DFT results

Task: estimate the rev-vdW-DF2 result for Al(acac)(CH3)2 → Al(acac)(CH3) + CH3, all adsorbed on Ru(10-11) (acac: acetylacetonate) (remark: this method puts whole depositions too far uphill).
Answer: reaction energy at infinite separation of the adsorbed species -0.61 eV

Q: What does optB88-vdW//rev-vdW-DF2 give for the reaction Ru(CH3C(O)CHC(CH2)O)(acac)* → Ru(acac)* + CH3C(O)CHC(CH2)O* on Al/Ru-terminated RuAl(110) (acac: acetylacetonate) (remark: this method puts whole depositions too far uphill)?
A: The reaction energy at infinite separation of the adsorbed species is -0.45 eV.

Q: What does rev-vdW-DF2 give for the reaction N2H4* → 2 NH2* on Rh(111) precovered with 3.0 PF3 per nm² (1.01 nm² cell) (remark: not checked against measurements)?
A: The reaction energy at infinite separation of the adsorbed species is -1.16 eV.

Q: What does rev-vdW-DF2 give for the surface step HI* + F* → HF* + I* on an Mo(110) slab carrying 10.7 preadsorbed F atoms per nm² (1.12 nm² cell) (remark: not checked against measurements; an adsorbed state may be short-lived; the layer rearranges into a higher form than its reference, and a lower one may exist; the layer has a lower arrangement that the search missed)?
A: The reaction energy at infinite separation of the adsorbed species is -1.04 eV.

Q: What does HSE06-D3(BJ)//r2SCAN+rVV10 give for the reaction O-H* + O-SiH2(NEt2)* → (O)2SiH2* + HNEt2 (later ligand exchange; following O-H* + SiH2(NEt2)2 → O-SiH2(NEt2)* + HNEt2; the grafted Si is bonded to one O of the surface) on (OH + H)/Si(100)-(2×1) at one pair per dimer with all OH along the same edge of the row (1.18 nm² cell) (remark: not checked against measurements; may be largely strain)?
A: The energy of the separated products relative to the initial state is 0.28 eV, the energy of reaction to the adsorbed products, without desorption is -0.12 eV and the energy cost of releasing the product molecule from the surface into the gas phase is 0.40 eV.

Task: estimate the rev-vdW-DF2 result for H atom transfer from adsorbed CH3C(CH3)NC(CH3)NCH(CH2)CH2 to the Al-terminated NiAl(100) surface, leaving CH3C(CH2)NC(CH3)NCH(CH2)CH2* (remark: not checked against measurements).
Answer: reaction energy at infinite separation of the adsorbed species -0.29 eV

Q: What does r2SCAN on r2SCAN+rVV10 geometries give for the reaction Si-N + HBr → Si-Br + H-N of one molecule with one Si-N bond in amorphous SiOCN with 11% H (modelled as Si40O40N18C10H14) (at one 1.75 Å bond picked for a low transition state and for a low product, with the attacked Si bonded to 2 O and 2 N, and the leaving N to 3 Si at angles of 125° and 126° to the bond) (remark: the same calculation in r2SCAN+rVV10 missed its lab check on reaction energies; the glass is a bond-switching model)?
A: The overall reaction energy from the free gas molecule and guest-free glass to the product (negative if downhill) is -0.64 eV.

Task: estimate the RPBE//rev-vdW-DF2 result for the reaction AlI* → Al* + I* on Al-terminated D023-ZrAl3(110) (remark: this method puts whole depositions too far uphill).
Answer: reaction energy at infinite separation of the adsorbed species -0.36 eV

Q: What does RPBE//rev-vdW-DF2 give for the reaction Hf(CH3O)(MeCp)2(NH)* → Hf(CH3O)(MeCp)2N* + H* on Hf/N-terminated HfN(100) (remark: this method puts whole depositions too far uphill)?
A: The reaction energy at infinite separation of the adsorbed species is -0.67 eV.

Task: estimate the RPBE//rev-vdW-DF2 result for the dissociation step *CH2N(CH)CH2 → *CH2NCH2 + *CH on the (111) facet of Pt (remark: not checked against measurements).
Answer: reaction energy at infinite separation of the adsorbed species -0.82 eV

Task: estimate the rev-vdW-DF2 result for H transfer to the surface (Si3H8* → SiH3SiHSiH3* + H*) on the Si-terminated (112) slab of tetragonal MoSi2 with a preadsorbed Br layer of 6.5 atoms nm⁻² (1.24 nm² cell) (remark: not checked against measurements; the surface itself rearranges; the layer rearranges into a higher form than its reference, and a lower one may exist; the layer has a lower arrangement that the search missed).
Answer: reaction energy at infinite separation of the adsorbed species -0.02 eV

Q: What does rev-vdW-DF2 give for H atom transfer from adsorbed CHCHCHCHC to the Si-terminated Mo5Si3(110) surface, leaving CCHCHCHC* (remark: not checked against measurements)?
A: The reaction energy at infinite separation of the adsorbed species is -0.33 eV.

Q: What does optB88-vdW//rev-vdW-DF2 give for scission of surface-bound SiH3OCH(CH3)2 into surface-bound CH3CH(CH3)O and SiH3 on the Si/Ti termination of Ti5Si3(0001) (remark: not checked against measurements; the program warned about an electronic state)?
A: The reaction energy at infinite separation of the adsorbed species is -1.24 eV.

Q: What does rev-vdW-DF2 give for the reaction SiHF3* → SiHF2* + F* on Si-terminated ZrSi2(021) (axes c < a < b) (remark: not checked against measurements)?
A: The reaction energy at infinite separation of the adsorbed species is -0.74 eV.

Q: What does HSE06-D3(BJ)//r2SCAN+rVV10 with a ωB97M-V cluster correction give for the etch step (*O)3SiCl + HCl(g) + H2O(g) → (*O)2SiCl2 + *OH + H2O(g) (HCl breaking the Si-O back bond, with H2O as the proton's relay) on α-cristobalite SiO2 cut along the (101) plane and hydroxylated to 4.9 Q³ Si–OH groups per nm² (1.63 nm² cell) (remark: not checked against measurements)?
A: The ΔE (separated reactants → separated products) is 0.93 eV and the adsorbed product complex energy with respect to the isolated reactants is 0.60 eV.

Task: estimate the RPBE//rev-vdW-DF2 result for the reaction ScCp2Cl* → ScCpCl* + (Cp)* on Sc/Si-terminated ScSi(010) (axes c < a < b) (remark: this method puts whole depositions too far uphill).
Answer: reaction energy at infinite separation of the adsorbed species -0.26 eV

Task: estimate the rev-vdW-DF2//r2SCAN+rVV10 result for the ligand transfer F* + HCl → Cl* + HF, which hands Cl to the added Zn atom (originally bonded to 5 F) on ZnF2(110) with one added ZnF2 unit (1.65 nm² cell) (remark: not checked against measurements; the product has a lower form).
Answer: ΔEr from the lowest-energy bound state found to the separated products 0.96 eV

Task: estimate the RPBE//rev-vdW-DF2 result for the reaction NH2NH* → NH2* + NH* on Ni(111) (remark: not checked against measurements).
Answer: reaction energy at infinite separation of the adsorbed species -1.23 eV

Q: What does r2SCAN+rVV10 give for the etch step (*N)(*O)2Si(NH2) + H2O(g) → (*N)(*O)Si(NH2)(OH) + *OH (H2O breaking the Si-O back bond) on non-crystalline Si2N2O with functional groups at areal densities of 1.7 nm⁻² (NH2), 3.4 nm⁻² (OH) and 3.4 nm⁻² (NH) (at the Si that starts bonded to O at 1.63, O at 1.64, N at 1.71 and N at 1.72 Å, whose 1.63 Å bond breaks, 1.18 nm² cell) (remark: not checked against measurements; its edge-sharing tetrahedra may be unusually reactive; one patch of a glass that a learned potential made; one site of one small amorphous model; the surface is metastable, as it has a lower form)?
A: The reaction energy from separated reactants to product is 0.21 eV.

Q: What does r2SCAN+rVV10//rev-vdW-DF2 give for SiH3Cl(ads) → SiH3(ads) + Cl(ads) on Si-terminated tetragonal WSi2(112), N(CH3)2-precovered at 4.0 nm⁻² (1.24 nm² cell) (remark: not checked against measurements)?
A: The reaction energy at infinite separation of the adsorbed species is -0.89 eV.

Q: What does optB88-vdW//rev-vdW-DF2 give for H atom transfer from adsorbed CH2CH to the Al-terminated Ni2Al3(10-11) surface, leaving C2H2* (remark: not checked against measurements)?
A: The reaction energy at infinite separation of the adsorbed species is -0.43 eV.

Task: estimate the optB88-vdW//rev-vdW-DF2 result for the reaction AlH(acac)* → Al(acac)* + H* on Al/Cu-terminated θ-CuAl2(101) (acac: acetylacetonate) (remark: this method puts whole depositions too far uphill).
Answer: reaction energy at infinite separation of the adsorbed species 0.53 eV

Task: estimate the rev-vdW-DF2//r2SCAN+rVV10 result for the reaction W(CO)5* → W(CO)4* + CO* (further dissociation; following W(CO)6 → W(CO)5* + CO*; the grafted W is bonded to three Co of the surface) on Co(0001) surface, no adsorbates or surface termination groups (0.84 nm² cell) (remark: not checked against measurements; the initial surface has a lower form).
Answer: energy of the products relative to the reactants 0.05 eV and ΔEr (product at best site found) -0.21 eV

Task: estimate the RPBE//rev-vdW-DF2 result for the surface reaction cyclo[CH(SiH)CHCHCHCH]* -> cyclo[CH(Si)CHCHCHCH]* + H* on mixed Ni–Si-terminated NiSi(010) (cell setting with b < a < c) (remark: not checked against measurements).
Answer: reaction energy at infinite separation of the adsorbed species 0.06 eV